Simulation summary

Calculations on Mn3GaC in No. 221 with DFT (r2SCAN) yield a Vzz(Mn) of -11.9 ×10²¹ V/m², an asymmetry parameter η of the Mn EFG tensor of 0.00, a magnitude of CQ(Mn) of 94.7 MHz, a highest pure quadrupole resonance frequency of manganese of 28.4 MHz, a Vzz(Ga) of 1.44 ×10²¹ V/m² and an asymmetry parameter η of the Ga EFG tensor of 0.00.

Calculations on TlPa2S5 in I4/mcm with r²SCAN+rVV10 yield a Vzz(Tl) of -1.69 ×10²¹ V/m² and an asymmetry parameter η of the Tl EFG tensor of 0.00.

Calculations on RuRhP in No. 62 with DFT (r2SCAN) yield a Vzz(Ru) of -2.28 ×10²¹ V/m², an asymmetry parameter η of the Ru EFG tensor of 0.76, a magnitude of CQ(Ru) of 25.4 MHz, a highest pure quadrupole resonance frequency of ruthenium of 6.98 MHz, a Vzz(Rh) of 3.38 ×10²¹ V/m² and an asymmetry parameter η of the Rh EFG tensor of 0.63.

Calculations on CaAg2AlF8 in No. 10 with DFT (r2SCAN) yield a Vzz(Al) of -0.69 ×10²¹ V/m², an asymmetry parameter η of the Al EFG tensor of 0.64, a magnitude of CQ(Al) of 2.44 MHz and a highest pure quadrupole resonance frequency of aluminum of 0.686 MHz.

Calculations on CaMg4Sn2 in No. 136 with DFT (r2SCAN) yield a Vzz(Ca) of 0.34 ×10²¹ V/m², an asymmetry parameter η of the Ca EFG tensor of 0.50, a magnitude of CQ(Ca) of 0.336 MHz, a highest pure quadrupole resonance frequency of calcium of 0.070 MHz, a Vzz(Mg) of 0.73 ×10²¹ V/m² and an asymmetry parameter η of the Mg EFG tensor of 0.57.

Calculations on Ca3NiC4 in No. 12 with DFT (r2SCAN) yield a Vzz(Ni) of -6.11 ×10²¹ V/m², an asymmetry parameter η of the Ni EFG tensor of 0.19, a magnitude of CQ(Ni) of 23.9 MHz and a highest pure quadrupole resonance frequency of nickel of 12.0 MHz.

Calculations on Y3Cu4Ga4 in No. 71 with DFT (r2SCAN) yield a Vzz(Cu) of -2.54 ×10²¹ V/m², an asymmetry parameter η of the Cu EFG tensor of 0.00, a magnitude of CQ(Cu) of 13.5 MHz and a highest pure quadrupole resonance frequency of copper of 6.77 MHz.

Calculations on NiRhNbO6 in P42nm with r²SCAN+U yield a Vzz(Nb) of 5.46 ×10²¹ V/m², an asymmetry parameter η of the Nb EFG tensor of 0.55, a magnitude of CQ(Nb) of 42.3 MHz and a highest pure quadrupole resonance frequency of niobium of 6.87 MHz.

With r²SCAN+rVV10, we obtain for Sn6SbTe3Se2 in No. 12 a Vzz(Sb) of -4.27 ×10²¹ V/m², an asymmetry parameter η of the Sb EFG tensor of 0.72, a magnitude of CQ(Sb) of 56.1 MHz, a highest pure quadrupole resonance frequency of antimony of 15.5 MHz, a Vzz(Se) of -1.67 ×10²¹ V/m² and an asymmetry parameter η of the Se EFG tensor of 0.52.

Calculations on K2CeScS4 in No. 10 with r²SCAN+rVV10 yield a Vzz(Sc) of 1.11 ×10²¹ V/m², an asymmetry parameter η of the Sc EFG tensor of 0.55, a magnitude of CQ(Sc) of 5.92 MHz and a highest pure quadrupole resonance frequency of scandium of 1.23 MHz.

Calculations on Li2Ni3(P2O7)2 in No. 14 with r²SCAN+U yield a Vzz(Li) of 0.27 ×10²¹ V/m², an asymmetry parameter η of the Li EFG tensor of 0.75, a magnitude of CQ(Li) of 0.265 MHz and a highest pure quadrupole resonance frequency of lithium of 0.144 MHz.

Calculations on Tl2SrMgCl6 in No. 148 with r²SCAN+rVV10 yield a Vzz(Mg) of 0.077 ×10²¹ V/m², an asymmetry parameter η of the Mg EFG tensor of 0.00, a magnitude of CQ(Mg) of 0.370 MHz, a highest pure quadrupole resonance frequency of magnesium of 0.111 MHz, a Vzz(Cl) of 4.05 ×10²¹ V/m² and an asymmetry parameter η of the Cl EFG tensor of 0.12.

Calculations on AgCuCrF6 in No. 15 with r²SCAN+U yield a Vzz(Ag) of 3.24 ×10²¹ V/m², an asymmetry parameter η of the Ag EFG tensor of 0.79, a Vzz(Cu) of 28.8 ×10²¹ V/m², an asymmetry parameter η of the Cu EFG tensor of 0.06, a magnitude of CQ(Cu) of 153 MHz and a highest pure quadrupole resonance frequency of copper of 76.6 MHz.

Calculations on Y3Mg3CuZn2 in P-62m with DFT (r2SCAN) yield a Vzz(Y) of 3.82 ×10²¹ V/m², an asymmetry parameter η of the Y EFG tensor of 0.69, a Vzz(Mg) of 0.12 ×10²¹ V/m², an asymmetry parameter η of the Mg EFG tensor of 0.01, a magnitude of CQ(Mg) of 0.589 MHz and a highest pure quadrupole resonance frequency of magnesium of 0.177 MHz.

Calculations on ScMnGa in Imma with DFT (r2SCAN) yield a Vzz(Sc) of -1.20 ×10²¹ V/m², an asymmetry parameter η of the Sc EFG tensor of 0.94, a magnitude of CQ(Sc) of 6.36 MHz, a highest pure quadrupole resonance frequency of scandium of 1.23 MHz, a Vzz(Mn) of -1.59 ×10²¹ V/m² and an asymmetry parameter η of the Mn EFG tensor of 0.88.

Calculations on Sr2Sc2Sn2O in No. 139 with DFT (r2SCAN) yield a Vzz(Sr) of 2.32 ×10²¹ V/m², an asymmetry parameter η of the Sr EFG tensor of 0.00, a magnitude of CQ(Sr) of 17.1 MHz, a highest pure quadrupole resonance frequency of strontium of 2.85 MHz, a Vzz(Sc) of -0.95 ×10²¹ V/m² and an asymmetry parameter η of the Sc EFG tensor of 0.79.

Calculations on CeMgI6 in P-31m with r²SCAN+rVV10 yield a Vzz(Mg) of -0.33 ×10²¹ V/m², an asymmetry parameter η of the Mg EFG tensor of 0.00, a magnitude of CQ(Mg) of 1.59 MHz, a highest pure quadrupole resonance frequency of magnesium of 0.477 MHz, a Vzz(I) of -17.3 ×10²¹ V/m² and an asymmetry parameter η of the I EFG tensor of 0.74.

Calculations on RbAu3Se2 in No. 164 with r²SCAN+rVV10 yield a Vzz(Rb) of 1.99 ×10²¹ V/m², an asymmetry parameter η of the Rb EFG tensor of 0.00, a magnitude of CQ(Rb) of 6.44 MHz, a highest pure quadrupole resonance frequency of rubidium of 3.22 MHz, a Vzz(Se) of 8.84 ×10²¹ V/m² and an asymmetry parameter η of the Se EFG tensor of 0.00.

With DFT (r2SCAN), we obtain for Li2Rh in No. 191 a Vzz(Li) of 0.12 ×10²¹ V/m², an asymmetry parameter η of the Li EFG tensor of 0.00, a magnitude of CQ(Li) of 0.114 MHz, a highest pure quadrupole resonance frequency of lithium of 0.057 MHz, a Vzz(Rh) of 16.4 ×10²¹ V/m² and an asymmetry parameter η of the Rh EFG tensor of 0.00.

Calculations on MgZnHfO4 in No. 74 with DFT (r2SCAN) yield a Vzz(Mg) of 0.84 ×10²¹ V/m², an asymmetry parameter η of the Mg EFG tensor of 0.20, a magnitude of CQ(Mg) of 4.05 MHz, a highest pure quadrupole resonance frequency of magnesium of 1.20 MHz, a Vzz(Zn) of -2.71 ×10²¹ V/m² and an asymmetry parameter η of the Zn EFG tensor of 0.79.

With DFT (r2SCAN), we obtain for BaGa2Sn3 in No. 191 a Vzz(Ba) of 1.89 ×10²¹ V/m², an asymmetry parameter η of the Ba EFG tensor of 0.00, a magnitude of CQ(Ba) of 10.8 MHz, a highest pure quadrupole resonance frequency of barium of 5.39 MHz, a Vzz(Ga) of -1.46 ×10²¹ V/m² and an asymmetry parameter η of the Ga EFG tensor of 0.00.

With DFT (r2SCAN), we obtain for CsTlZnF4 in P21/m a Vzz(Zn) of 2.46 ×10²¹ V/m², an asymmetry parameter η of the Zn EFG tensor of 0.05, a magnitude of CQ(Zn) of 7.25 MHz and a highest pure quadrupole resonance frequency of zinc of 2.17 MHz.

With DFT (r2SCAN), we obtain for FeNi14Sb in P4/mmm a Vzz(Fe) of -1.94 ×10²¹ V/m², an asymmetry parameter η of the Fe EFG tensor of 0.00, a Vzz(Sb) of 2.05 ×10²¹ V/m², an asymmetry parameter η of the Sb EFG tensor of 0.00, a magnitude of CQ(Sb) of 27.0 MHz and a highest pure quadrupole resonance frequency of antimony of 8.09 MHz.

With DFT (r2SCAN), we obtain for Sr2Al(CO3)F5 in P21/c a Vzz(Al) of -0.17 ×10²¹ V/m², an asymmetry parameter η of the Al EFG tensor of 0.98, a magnitude of CQ(Al) of 0.602 MHz, a highest pure quadrupole resonance frequency of aluminum of 0.160 MHz, a Vzz(C) of 3.05 ×10²¹ V/m² and an asymmetry parameter η of the C EFG tensor of 0.10.